First-principles data

formula	space group	case	theory	result	measured
L-Mg$_{2}$NF	-	-	r2SCAN meta-GGA	density 3.10 g/cm³; energy above competing phases 4 meV/atom; cohesive energy 4.29 eV/atom	density = 3.07 g/cm³ (tetragonal, X-ray density, powder X-ray diffraction)
calcium plumbate	Pbam	-	r2SCAN meta-GGA	density 6.04 g/cm³; energy above competing phases -53 meV/atom; cohesive energy 4.98 eV/atom	-
Gd$_{3}$O$_{4}$F	R$\bar{3}$m	-	r2SCAN meta-GGA	density 8.21 g/cm³; energy above competing phases 26 meV/atom; cohesive energy 6.88 eV/atom	-
rubidium metaarsenite	Pbcm	-	r2SCAN+rVV10	density 4.20 g/cm³; energy above competing phases -46 meV/atom; cohesive energy 4.08 eV/atom	-
Be$_{3}$Ni$_{2}$Hf	P6/mmm	no spin	r2SCAN meta-GGA	density 8.12 g/cm³; cohesive energy 4.96 eV/atom; states at Fermi level 0.66 per eV per atom	-
Hf2PbB	P63/mmc	-	r2SCAN meta-GGA	density 12.43 g/cm³; cohesive energy 6.00 eV/atom; states at Fermi level 0.25 per eV per atom	-
Zr5FeSn3	P63/mcm	-	r2SCAN meta-GGA	density 7.55 g/cm³; energy above competing phases 26 meV/atom; cohesive energy 5.31 eV/atom; states at Fermi level 0.59 per eV per atom	-
ZnFe$_{2}$Ti	Fm$\bar{3}$m	-	r2SCAN meta-GGA	density 6.98 g/cm³; energy above competing phases 162 meV/atom; cohesive energy 3.90 eV/atom; states at Fermi level 0.72 per eV per atom	-
CoCsO$_{2}$	Fmmm	-	r2SCAN+U	density 4.28 g/cm³; energy above competing phases 33 meV/atom	-
InCu$_{4}$Sc	F$\bar{4}$3m	-	r2SCAN meta-GGA	density 7.97 g/cm³; energy above competing phases -62 meV/atom; cohesive energy 3.97 eV/atom; states at Fermi level 0.07 per eV per atom	-
PaOCl$_{3}$	P4$_{2}$/mnm	-	r2SCAN+rVV10	density 4.46 g/cm³; energy above competing phases 35 meV/atom; cohesive energy 5.37 eV/atom	-
Mo$_{4}$K$_{2}$O$_{11}$	R$\bar{3}$c	-	r2SCAN meta-GGA	density 5.19 g/cm³; energy above competing phases 102 meV/atom; cohesive energy 5.36 eV/atom; states at Fermi level 0.22 per eV per atom	-